Computed values

tetragonal Pt4PaLu in I4mm; r²SCAN; phonon-limited resistivity at room temperature along the most conductive direction (r2SCAN) 9.37 μΩ-cm; resistivity anisotropy ρ_max/ρ_min (r2SCAN) 2.88; phonon-limited resistivity at 77 K from the Ziman formula (r2SCAN) 2.43 μΩ-cm; temperature coefficient of resistivity (TCR) due to electron-phonon scattering at room temperature, calculated with r2SCAN 0.345 % per K; Drude relaxation time at room temperature 25.7 fs; ħω_p (r²SCAN) 3.99 eV
hexagonal NiZr6Te2 in P-62m; r²SCAN; phonon-limited resistivity at room temperature along the most conductive direction (r2SCAN) 16.48 μΩ-cm
LiRuAs in P4/nmm; r²SCAN; phonon-limited resistivity at room temperature along the most conductive direction (r2SCAN) 16.13 μΩ-cm; resistivity anisotropy ρ_max/ρ_min (r2SCAN) 13.38; phonon-limited resistivity at 77 K from the Ziman formula (r2SCAN) 3.33 μΩ-cm; temperature coefficient of resistivity (TCR) due to electron-phonon scattering at room temperature, calculated with r2SCAN 0.37 % per K; τ_Drude (300 K, r2SCAN) 21.1 fs; ħω_p (r²SCAN) 3.15 eV
titanium tin carbide MAX phase; r²SCAN; phonon-limited resistivity at room temperature along the most conductive direction (r2SCAN) 11.19 μΩ-cm; resistivity anisotropy ρ_max/ρ_min (r2SCAN) 2.5; phonon-limited resistivity at 77 K from the Ziman formula (r2SCAN) 1.40 μΩ-cm; temperature coefficient of resistivity (TCR) due to electron-phonon scattering at room temperature, calculated with r2SCAN 0.42 % per K; τ_Drude (300 K, r2SCAN) 16.3 fs; ħω_p (r²SCAN) 4.63 eV
tetragonal Ni2CaSi2 in I4/mmm; r²SCAN; phonon-limited resistivity at room temperature along the most conductive direction (r2SCAN) 12.32 μΩ-cm; resistivity anisotropy ρ_max/ρ_min (r2SCAN) 1.1; phonon-limited resistivity at 77 K from the Ziman formula (r2SCAN) 1.73 μΩ-cm; temperature coefficient of resistivity (TCR) due to electron-phonon scattering at room temperature, calculated with r2SCAN 0.382 % per K; τ_Drude (300 K, r2SCAN) 12.3 fs; ħω_p (r²SCAN) 5.51 eV
LiMgPdAl in P4/nmm; r²SCAN; phonon-limited resistivity at room temperature along the most conductive direction (r2SCAN) 6.41 μΩ-cm
Li15SnSb2 in P-3m1; r²SCAN; phonon-limited resistivity at room temperature along the most conductive direction (r2SCAN) 24.30 μΩ-cm; resistivity anisotropy ρ_max/ρ_min (r2SCAN) 2.87; phonon-limited resistivity at 77 K from the Ziman formula (r2SCAN) 3.84 μΩ-cm; temperature coefficient of resistivity (TCR) due to electron-phonon scattering at room temperature, calculated with r2SCAN 0.39 % per K; τ_Drude (300 K, r2SCAN) 19.5 fs; ħω_p (r²SCAN) 2.84 eV
orthorhombic NiLuSi3 in Cmmm; r²SCAN; phonon-limited resistivity at room temperature along the most conductive direction (r2SCAN) 16.50 μΩ-cm; resistivity anisotropy ρ_max/ρ_min (r2SCAN) 4.48; phonon-limited resistivity at 77 K from the Ziman formula (r2SCAN) 3.22 μΩ-cm; temperature coefficient of resistivity (TCR) due to electron-phonon scattering at room temperature, calculated with r2SCAN 0.377 % per K; τ_Drude (300 K, r2SCAN) 10.3 fs; ħω_p (r²SCAN) 4.42 eV
tetragonal lanthanum diiodide in I4/mmm; r²SCAN; phonon-limited resistivity at room temperature along the most conductive direction (r2SCAN) 44.84 μΩ-cm
trigonal Hf2GeTe2 in P-3m1; r²SCAN; phonon-limited resistivity at room temperature along the most conductive direction (r2SCAN) 19.40 μΩ-cm; resistivity anisotropy ρ_max/ρ_min (r2SCAN) 5.03; phonon-limited resistivity at 77 K from the Ziman formula (r2SCAN) 4.60 μΩ-cm; temperature coefficient of resistivity (TCR) due to electron-phonon scattering at room temperature, calculated with r2SCAN 0.356 % per K; τ_Drude (300 K, r2SCAN) 15.2 fs; ħω_p (r²SCAN) 3.49 eV
YScTe2 in P-3m1; r²SCAN; phonon-limited resistivity at room temperature along the most conductive direction (r2SCAN) 31.56 μΩ-cm; resistivity anisotropy ρ_max/ρ_min (r2SCAN) 1.81; phonon-limited resistivity at 77 K from the Ziman formula (r2SCAN) 8.09 μΩ-cm; temperature coefficient of resistivity (TCR) due to electron-phonon scattering at room temperature, calculated with r2SCAN 0.35 % per K; Drude relaxation time at room temperature 10.8 fs; ħω_p (r²SCAN) 3.17 eV
tetragonal RhSrGeH in P4/nmm; r²SCAN; phonon-limited resistivity at room temperature along the most conductive direction (r2SCAN) 23.32 μΩ-cm; resistivity anisotropy ρ_max/ρ_min (r2SCAN) 2.22; phonon-limited resistivity at 77 K from the Ziman formula (r2SCAN) 4.68 μΩ-cm; temperature coefficient of resistivity (TCR) due to electron-phonon scattering at room temperature, calculated with r2SCAN 0.37 % per K; Drude relaxation time at room temperature 23.3 fs; ħω_p (r²SCAN) 2.71 eV
triclinic Ni2La2I in P-1; r²SCAN; phonon-limited resistivity at room temperature along the most conductive direction (r2SCAN) 91.55 μΩ-cm; resistivity anisotropy ρ_max/ρ_min (r2SCAN) 4.55; phonon-limited resistivity at 77 K from the Ziman formula (r2SCAN) 27.70 μΩ-cm; temperature coefficient of resistivity (TCR) due to electron-phonon scattering at room temperature, calculated with r2SCAN 0.347 % per K; τ_Drude (300 K, r2SCAN) 9.6 fs; ħω_p (r²SCAN) 1.94 eV
hexagonal Sc2AsSe in P63/mmc; r²SCAN; phonon-limited resistivity at room temperature along the most conductive direction (r2SCAN) 20.15 μΩ-cm; resistivity anisotropy ρ_max/ρ_min (r2SCAN) 3.8; phonon-limited resistivity at 77 K from the Ziman formula (r2SCAN) 3.00 μΩ-cm; temperature coefficient of resistivity (TCR) due to electron-phonon scattering at room temperature, calculated with r2SCAN 0.38 % per K; τ_Drude (300 K, r2SCAN) 14.0 fs; ħω_p (r²SCAN) 3.61 eV
Sc3AsS2 in Immm; r²SCAN; phonon-limited resistivity at room temperature along the most conductive direction (r2SCAN) 22.35 μΩ-cm
orthorhombic Ga2Sc in Imma; r²SCAN; phonon-limited resistivity at room temperature along the most conductive direction (r2SCAN) 21.05 μΩ-cm; resistivity anisotropy ρ_max/ρ_min (r2SCAN) 1.45; phonon-limited resistivity at 77 K from the Ziman formula (r2SCAN) 3.89 μΩ-cm; temperature coefficient of resistivity (TCR) due to electron-phonon scattering at room temperature, calculated with r2SCAN 0.365 % per K; τ_Drude (300 K, r2SCAN) 9.8 fs; ħω_p (r²SCAN) 4.36 eV
hexagonal CuYbGe in P63/mmc; r²SCAN; phonon-limited resistivity at room temperature along the most conductive direction (r2SCAN) 27.39 μΩ-cm; resistivity anisotropy ρ_max/ρ_min (r2SCAN) 1.61; phonon-limited resistivity at 77 K from the Ziman formula (r2SCAN) 6.43 μΩ-cm; temperature coefficient of resistivity (TCR) due to electron-phonon scattering at room temperature, calculated with r2SCAN 0.346 % per K; τ_Drude (300 K, r2SCAN) 10.3 fs; ħω_p (r²SCAN) 3.89 eV
tetragonal AlCuLi2Si2 in P-4m2; r²SCAN; phonon-limited resistivity at room temperature along the most conductive direction (r2SCAN) 11.36 μΩ-cm; resistivity anisotropy ρ_max/ρ_min (r2SCAN) 1.32; phonon-limited resistivity at 77 K from the Ziman formula (r2SCAN) 1.46 μΩ-cm; temperature coefficient of resistivity (TCR) due to electron-phonon scattering at room temperature 0.394 % per K; τ_Drude (300 K, r2SCAN) 12.7 fs; ħω_p (r²SCAN) 5.58 eV
LiCa2Pt2 in Immm; r²SCAN; phonon-limited resistivity at room temperature along the most conductive direction (r2SCAN) 4.90 μΩ-cm; resistivity anisotropy ρ_max/ρ_min (r2SCAN) 2.47; phonon-limited resistivity at 77 K from the Ziman formula (r2SCAN) 1.46 μΩ-cm; temperature coefficient of resistivity (TCR) due to electron-phonon scattering at room temperature, calculated with r2SCAN 0.359 % per K; τ_Drude (300 K, r2SCAN) 25.5 fs; ħω_p (r²SCAN) 4.92 eV
TiCu2P in Cmcm; r²SCAN; phonon-limited resistivity at room temperature along the most conductive direction (r2SCAN) 26.67 μΩ-cm; resistivity anisotropy ρ_max/ρ_min (r2SCAN) 1.38; phonon-limited resistivity at 77 K from the Ziman formula (r2SCAN) 3.47 μΩ-cm; temperature coefficient of resistivity (TCR) due to electron-phonon scattering at room temperature, calculated with r2SCAN 0.388 % per K; τ_Drude (300 K, r2SCAN) 11.4 fs; ħω_p (r²SCAN) 3.74 eV
hexagonal Ga2Ca in P63/mmc; r²SCAN; phonon-limited resistivity at room temperature along the most conductive direction (r2SCAN) 25.82 μΩ-cm; resistivity anisotropy ρ_max/ρ_min (r2SCAN) 2.13; phonon-limited resistivity at 77 K from the Ziman formula (r2SCAN) 4.86 μΩ-cm; temperature coefficient of resistivity (TCR) due to electron-phonon scattering at room temperature, calculated with r2SCAN 0.36 % per K; τ_Drude (300 K, r2SCAN) 42.6 fs; ħω_p (r²SCAN) 1.91 eV
tetragonal Pt4PaY in I4mm; r²SCAN; phonon-limited resistivity at room temperature along the most conductive direction (r2SCAN) 8.54 μΩ-cm; resistivity anisotropy ρ_max/ρ_min (r2SCAN) 2.58; phonon-limited resistivity at 77 K from the Ziman formula (r2SCAN) 2.04 μΩ-cm; temperature coefficient of resistivity (TCR) due to electron-phonon scattering at room temperature, calculated with r2SCAN 0.35 % per K; Drude relaxation time at room temperature 27.4 fs; ħω_p (r²SCAN) 4.08 eV
antiperovskite TlCa3N; r²SCAN; phonon-limited resistivity at room temperature along the most conductive direction (r2SCAN) 33.14 μΩ-cm; resistivity anisotropy ρ_max/ρ_min (r2SCAN) 1; phonon contribution to the electrical resistivity at 77 K (Ziman formula) 6.55 μΩ-cm; temperature coefficient of resistivity (TCR) due to electron-phonon scattering at room temperature, calculated with r2SCAN 0.354 % per K; τ_Drude (300 K, r2SCAN) 10.3 fs; ħω_p (r²SCAN) 3.78 eV
tetragonal Pd5MgSi in P4/mmm; r²SCAN; phonon-limited resistivity at room temperature along the most conductive direction (r2SCAN) 6.56 μΩ-cm
Ho2Ni2BeB6 in Cmmm; r²SCAN; phonon-limited resistivity at room temperature along the most conductive direction (r2SCAN) 27.18 μΩ-cm; resistivity anisotropy ρ_max/ρ_min (r2SCAN) 1.31; phonon-limited resistivity at 77 K from the Ziman formula (r2SCAN) 2.56 μΩ-cm; temperature coefficient of resistivity (TCR) due to electron-phonon scattering at room temperature 0.47 % per K; τ_Drude (300 K, r2SCAN) 12.6 fs; ħω_p (r²SCAN) 3.50 eV
hexagonal Al2Th in P6/mmm; r²SCAN; phonon-limited resistivity at room temperature along the most conductive direction (r2SCAN) 16.71 μΩ-cm; resistivity anisotropy ρ_max/ρ_min (r2SCAN) 1.49; phonon-limited resistivity at 77 K from the Ziman formula (r2SCAN) 2.77 μΩ-cm; temperature coefficient of resistivity (TCR) due to electron-phonon scattering at room temperature, calculated with r2SCAN 0.38 % per K; τ_Drude (300 K, r2SCAN) 57.6 fs; ħω_p (r²SCAN) 2.13 eV
cubic AlRh2Mg in Fm-3m; r²SCAN; phonon-limited resistivity at room temperature along the most conductive direction (r2SCAN) 2.83 μΩ-cm; resistivity anisotropy ρ_max/ρ_min (r2SCAN) 1; phonon contribution to the electrical resistivity at 77 K (Ziman formula) 0.36 μΩ-cm; temperature coefficient of resistivity (TCR) due to electron-phonon scattering at room temperature, calculated with r2SCAN 0.381 % per K; τ_Drude (300 K, r2SCAN) 43.9 fs; ħω_p (r²SCAN) 6.28 eV
hexagonal Re2N in P63/mmc; r²SCAN; phonon-limited resistivity at room temperature along the most conductive direction (r2SCAN) 21.70 μΩ-cm
hexagonal TaCaB4 in P6/mmm; r²SCAN; phonon-limited resistivity at room temperature along the most conductive direction (r2SCAN) 15.10 μΩ-cm; resistivity anisotropy ρ_max/ρ_min (r2SCAN) 2.24; phonon-limited resistivity at 77 K from the Ziman formula (r2SCAN) 1.16 μΩ-cm; temperature coefficient of resistivity (TCR) due to electron-phonon scattering at room temperature, calculated with r2SCAN 0.504 % per K; τ_Drude (300 K, r2SCAN) 12.6 fs; ħω_p (r²SCAN) 4.58 eV
NaCu2P2 in I4/mmm; r²SCAN; phonon-limited resistivity at room temperature along the most conductive direction (r2SCAN) 8.65 μΩ-cm; resistivity anisotropy ρ_max/ρ_min (r2SCAN) 1.38; phonon-limited resistivity at 77 K from the Ziman formula (r2SCAN) 1.45 μΩ-cm; temperature coefficient of resistivity (TCR) due to electron-phonon scattering at room temperature, calculated with r2SCAN 0.38 % per K; τ_Drude (300 K, r2SCAN) 21.2 fs; ħω_p (r²SCAN) 4.66 eV
tetragonal AlInZnZr in P4/mmm; r²SCAN; phonon-limited resistivity at room temperature along the most conductive direction (r2SCAN) 8.02 μΩ-cm
rock-salt tin antimonide; r²SCAN; phonon-limited resistivity at room temperature along the most conductive direction (r2SCAN) 10.55 μΩ-cm; resistivity anisotropy ρ_max/ρ_min (r2SCAN) 1; phonon-limited resistivity at 77 K from the Ziman formula (r2SCAN) 2.17 μΩ-cm; temperature coefficient of resistivity (TCR) due to electron-phonon scattering at room temperature, calculated with r2SCAN 0.34 % per K; τ_Drude (300 K, r2SCAN) 6.2 fs; ħω_p (r²SCAN) 8.64 eV